Computed values

| Compound | Symmetry | System | Functional | Remark | Result | experiment |
|---|---|---|---|---|---|---|
| MnGa₂SbO₈ | Cmmm, #65 | - | PBEsol+DMFT | - | largest long-lived d-shell local moment in the paramagnetic state 2.279 μB; maximum instantaneous local moment of a d shell 2.687 μB | - |
| LaY₅Bi₆ | C2/m, #12 | - | r2SCAN | - | D(E) averaged from about 0.4 eV below to about 0.4 eV above EF 0.119 states/eV per atom | - |
| ScV₂(110) slab | I4/mmm, #139 | 11.2 Å thick film | LDA | doubtful: it includes the strain energy of another functional's geometry | surface energy σ 2.2 J/m² | - |
| ScCu₈Sn₃ | P3m1, #156 | - | r2SCAN | - | unit cell dimension a 4.995 angstrom; c 8.308 angstrom | - |
| Lu₅Ir₂(001) slab | C2/c, #15 | 3.5 Å thick film | HSE06 | - | calculated band gap Eg 0.0 eV | - |
| dicalcium stannate (Ca₂SnO₄) | Pbam, #55 | hafnium at the calcium position, 1 out of 8 | HISS | - | calculated largest energy gap near the Fermi level 2.737 eV; calculated energy gap between occupied and unoccupied states 2.164 eV | undoped Ca2SnO4 (Pbam): band gap = 5.05 eV |
| NiAu3 | I4/mmm | - | r2SCAN | - | D(E) averaged from about 0.4 eV below to about 0.4 eV above EF 0.696 states/eV per atom | - |
| Y₃PtPd₂Sn₃(10-10) slab | P-62m, #189 | 12.9 Å thick film | r2SCAN+SOC | - | calculated band gap Eg 0.0 eV | - |
| Co2AlGe | Fm-3m | neutral Ge-on-Al antisite, 32-atom cell | PBEsol+DMFT | - | largest long-lived d-shell local moment in the paramagnetic state 0.340 μB; maximum instantaneous local moment of a d shell 1.349 μB | - |
| Sc₂RuZn₄ | P4/nmm, #129 | - | AM05 | - | D(E) averaged from about 0.4 eV below to about 0.4 eV above EF 0.292 states/eV per atom | - |
| cubic dimagnesium germanide | - | iridium at the magnesium position, 1 out of 32 | vdW-DF2 | doubtful: the moment doesn't fit the electron count, so bands are partly filled on this k-mesh | calculated energy gap between occupied and unoccupied states 0.000 eV | - |
| AlSbSe₄ | C2/m, #12 | - | optB88-vdW | - | D(E) averaged from about 0.4 eV below to about 0.4 eV above EF 0.517 states/eV per atom | - |
| GeSbTe3 | R-3 | sheet, 2 layers | HSE06+D3 | - | mean distance to the closest neighbouring atom 2.648 angstrom; out-of-plane distance between the outermost atoms 11.17 angstrom; mean layer spacing 7.234 angstrom | - |
| ordered Cs₀.₅Rb₀.₅Au(010) slab | Amm2, #38 | 12.3 Å thick film | r2SCAN | - | workfunction 2.3 eV | - |
| BaLaNiBiO₆ | Cm, #8 | neutral oxygen vacancy (site 3 of 4), 30-atom supercell | PBEsol+U | doubtful: the cells may be in different spin or electronic states, so their differences needn't come from the stated change | total magnetic moment per cell 6 μB | - |
| Mn₅ZnGa₄ | P4/mmm, #123 | germanium at the gallium position (site 1 of 2), 25% Ge doping | r2SCAN | - | D(E) averaged from about 0.4 eV below to about 0.4 eV above EF 0.568 states/eV per atom; spin polarisation of the electronic states near the Fermi level -21.40 %; total magnetic moment per cell 15.78 μB; largest on-site spin moment 3.473 μB | - |
| Pb₃Sn₂S₂Te₃(010) slab | Cm, #8 | 8.7 Å thick film | r2SCAN | - | electron affinity (EA) 3.7 eV | - |
| Ga₄NAs₃ | Amm2, #38 | neutral arsenic vacancy (site 2 of 2), 32-atom supercell | HSE06 | - | D(E) averaged from about 0.4 eV below to about 0.4 eV above EF 0.081 states/eV per atom | - |
| Sc4ZrNi5 | P4/mmm | (110) surface, 4.4 Å film | r2SCAN | - | calculated band gap Eg 0.0 eV | - |
| RuIrCuAl | P4mm | (110) surface, 10.1 Å film | PBEsol | - | surface energy σ 2.3 J/m² | - |
| TaV3Ir2Co4 | Amm2 | - | r2SCAN | - | calculated density 12.64 g/cm^3; mean distance to the closest neighbouring atom 2.374 angstrom; unit cell dimension a 2.847 angstrom; b lattice parameter 9.327 angstrom; c 9.438 angstrom; avg. distance from Ta to its 6 NNs 2.519 angstrom | - |
| ZrPS | P4/nmm | (100) surface, 7.1 Å film | HSE06 | doubtful: this k-mesh is coarse for a metal | electron affinity (EA) 4.4 eV | - |
| AsSe2 | - | neutral As vacancy in a sheet, 30-atom cell | LDA | - | workfunction 5.4 eV | - |
| La₂PdCu₃Al₄ | P-4m2, #115 | neutral copper vacancy (4-fold site), 40-atom supercell | r2SCAN | - | D(E) averaged from about 0.4 eV below to about 0.4 eV above EF 0.582 states/eV per atom | - |